Task: estimate the r²SCAN result for tetragonal CrNbN (P4/nmm).
Answer: maximum phonon wavenumber 630 cm⁻¹, average phonon frequency 335 cm⁻¹, Debye temperature Θ_D based on the mean phonon frequency ⟨ω⟩ 643 K, widest phononic band gap 170 cm⁻¹, zero-point energy 62.4 meV per atom and constant-volume specific heat capacity at 298 K 0.372 kJ/(kg K)

Task: estimate the HSE06 with spin–orbit coupling result for holes in Ag2ZrTeO6 (R-3).
Answer: Seebeck coefficient S at T = 300 K and doping concentration 1e+18 cm⁻³ 736 uV/K, Seebeck coefficient S at T = 300 K and doping concentration 1e+19 cm⁻³ 537 uV/K, Seebeck coefficient S at T = 300 K and doping concentration 1e+20 cm⁻³ 341 uV/K and Seebeck coefficient S at T = 300 K and doping concentration 1e+21 cm⁻³ 157 uV/K

Q: What does r2SCAN with spin–orbit coupling give for free holes in monoclinic Mg2ZrO4 (C2/m)?
A: The peak τ-scaled power factor σS²/τ at 300 K is 13 ×10¹⁰ W/(m K² s), the peak τ-scaled power factor σS²/τ at 600 K is 41 ×10¹⁰ W/(m K² s) and the peak τ-scaled power factor σS²/τ at 900 K is 58 ×10¹⁰ W/(m K² s).

Q: What does r²SCAN give for orthorhombic NH4CsF2 (Pnma)?
A: The static dielectric constant ε_0 is 8.